DFT results

Formula  System  Functional  Remark  Nearest nonbonded approach of adsorbate H to surface Mg [Å]  Largest B-H bond length change, adsorbed minus free molecule [Å]
B2H6/MgO(100) adsorption system with a bare substrate  non-dissociative adsorption, θ = 0.71 nm⁻²  r²SCAN+rVV10  at best metastable, as a reacted form is lower in r2SCAN+rVV10  2.52  0.007